Compound & Symmetry & Theory & Remark & net magnetic moment μ [μB per atom] \\
\hline
KSiB5 & P4mm, no. 99 & r2SCAN+rVV10 & - & 0.00 \\
CsRbAgBr3 & Cmcm & HSEsol & - & 0.00 \\
CsLuO2 & P6_3/mmc, no. 194 & r2SCAN & - & 0.00 \\
Pb2Bi2O4Te & I4_1/amd, no. 141 & r2SCAN+rVV10 & - & 0.00 \\
Li4Au3I13 & P23, no. 195 & PBE & - & 0.00 \\
CsAlO2 & P6_3mc, no. 186 & PBE & - & 0.00 \\
ordered Ba0.5Sr0.5CuO2 & I4/mmm, no. 139 & PBE & - & 0.00 \\
Na2Mg2BiSb & P4mm, no. 99 & rev-vdW-DF2 & - & 0.00 \\
ThCoB4 & I4/mmm, no. 139 & r2SCAN & the magnetic order is undecided & 0.11 \\
Pb2ZnWO6 & C2, no. 5 & r2SCAN & - & 0.00 \\
Cs2FeVO5 & P2_1, no. 4 & r2SCAN & - & 0.00 \\
Pr2O2(CO3) & Ama2, no. 40 & PBE & 4f moments left out & 0.00 \\